DFT results

At the PBEsol level, a sheet of WMoSe4 (+1.5% uniaxial strain along a shortest lattice vector) shows an ionization potential (IP) of 5.28 eV.
At the PBE level, a two-dimensional structure of Al1 Br6 Cr1 (cell parameters taken from CrFeBr6) shows an ionization potential (IP) of 6.57 eV.
At the HSE06@PBE level, a sheet of Mo2S3Se (+0.75% uniaxial strain along a shortest lattice vector) (remark: doubtful) shows an ionization potential (IP) of 5.72 eV.
At the HSE06 level, a sheet of PbSiCS (remark: doubtful) shows an ionization potential (IP) of 4.81 eV.
According to HSE06, a two-dimensional structure of In2 S1 Se1 (remark: doubtful) has an ionization potential (IP) of 6.76 eV.
At the LAK level, a sheet of Sn2SSe shows an ionization potential (IP) of 4.24 eV.
At the PBEsol level, a two-dimensional structure of In1 Sb1 Te3 (cell parameters taken from BiSbTe3) (remark: doubtful) shows an ionization potential (IP) of 4.96 eV.
According to LDA, a sheet of Hf4ZrS10 has an ionization potential (IP) of 6.42 eV.
At the PBE level, a sheet of Mo2Se3Te (remark: doubtful) shows an ionization potential (IP) of 4.95 eV.
At the optB88-vdW level, a two-dimensional structure of Pb1 Se1 (isotropic in-plane strain of +2.4%) shows an ionization potential (IP) of 4.93 eV.
At the PBEsol level, a two-dimensional structure of Mo1 O3 (isotropic in-plane strain of +1.5%) shows an ionization potential (IP) of 8.56 eV.
According to PW91, a sheet of Sb3GaSe4Te2 (remark: doubtful: the k-points may have missed a band edge, or a crossing of bands) has an ionization potential (IP) of 5.14 eV.
At the PBE level, a two-dimensional structure of As1 S1 Sb1 Te2 (isotropic in-plane strain of -1%) shows an ionization potential (IP) of 4.84 eV.
According to LDA, a sheet of Sn2SSe3 has an ionization potential (IP) of 6.22 eV.
At the HSEsol level, a two-dimensional structure of Ge1 S2 Se2 Sn1 (ε = +2.4% along the shortest lattice translation, zero transverse strain) shows an ionization potential (IP) of 6.74 eV.
At the HSE03 level, a two-dimensional structure of S1 Se1 W1 shows an ionization potential (IP) of 5.64 eV.
At the PBE level, a two-dimensional structure of Ge1 Se1 (isotropic in-plane strain of -2%) shows an ionization potential (IP) of 4.21 eV.
According to PBEsol, a two-dimensional structure of Ga1 Te1 (isotropic in-plane strain of -2%) has an ionization potential (IP) of 5.23 eV.
According to PBE0@PBE, a two-dimensional structure of Ga1 In1 S2 (uniaxial Δa/a0 = +0.5%, with a the shortest lattice vector) has an ionization potential (IP) of 7.18 eV.
According to MS2, a two-dimensional structure of B1 N1 has an ionization potential (IP) of 5.89 eV.
According to PBE, a two-dimensional structure of Cl2 Cu1 (uniaxially strained in-plane by -1.5%, normal to a shortest lattice vector) (remark: doubtful) has an ionization potential (IP) of 6.61 eV.
According to HSE06, a two-dimensional structure of O1 Pb1 (cell parameters taken from SnO) has an ionization potential (IP) of 5.65 eV.
At the HSE06@PBE level, a two-dimensional structure of Hf2 S10 Zr3 (isotropic in-plane strain of +2.4%) shows an ionization potential (IP) of 7.15 eV.
According to PW91, a two-dimensional structure of Al1 Cu1 I4 has an ionization potential (IP) of 4.85 eV.
At the PBE+D3(BJ) level, a two-dimensional structure of Hg1 I4 Zn1 shows an ionization potential (IP) of 6.26 eV.
According to PW91, a two-dimensional structure of Ge1 Se2 Sn1 (isotropic in-plane strain of +2.4%) (remark: doubtful) has an ionization potential (IP) of 5.08 eV.
At the r2SCAN level, a two-dimensional structure of Br1 Cl1 Co1 (remark: doubtful) shows an ionization potential (IP) of 6.40 eV.
According to PBE, a two-dimensional structure of As4 Br3 P3 (uniaxial Δa/a0 = -1.2%, with a the shortest lattice vector) (remark: doubtful) has an ionization potential (IP) of 5.40 eV.
At the r2SCAN level, a two-dimensional structure of Cl6 Cr1 V1 (uniaxially strained in-plane by -1%, normal to a shortest lattice vector) shows an ionization potential (IP) of 6.59 eV.
At the PBE level, a sheet of Ga4Te2SeS (-2% uniaxial strain along a shortest lattice vector) (remark: doubtful) shows an ionization potential (IP) of 5.32 eV.
According to LAK, a two-dimensional structure of Mo1 S2 (isotropic in-plane strain of +4%) has an ionization potential (IP) of 5.89 eV.
At the LDA level, a sheet of SrBiSe2F (on the lattice of SrBiS2F) shows an ionization potential (IP) of 5.31 eV.